DFT results

Ba3NiO4 (R-3) was studied in r²SCANh, where its E_f equals -2.42 eV/atom.
The (101) surface plane of ordered Mg0.5Cd0.5Te0.25Se0.75 (C2) was studied in r²SCAN+rVV10, where its E_surf equals 0.50 J/m2.
Within r²SCAN+rVV10, CuSbS3 (Pnma) is found to have a density ρ of 4.20 g/cc, a decomposition energy (negative if stable) of 89 meV atom⁻¹, a cohesive energy of 3.43 eV/atom and a total density of states (TDOS) at EF of 0.14 per eV per atom.
The (0001) surface plane of BaCu4As2 (R-3m) was studied in r2SCAN (remark: perhaps lowered by a distortion), where its E_surf equals 0.90 J/m2.